First-principles data

## intralayer interstitial N in free-standing monolayer SnSe2 (1T phase)
rev-vdW-DF2 results
remark: the same atoms are lower as another defect; such values missed their lab check
transition level above valence band (+2/+1): -0.54 eV
transition level below conduction band (+2/+1): 1.26 eV
transition level relative to the vacuum level (+2/+1): -6.72 eV
transition level above valence band (+1/0): -0.02 eV
transition level below conduction band (+1/0): 0.74 eV
transition level relative to the vacuum level (+1/0): -6.20 eV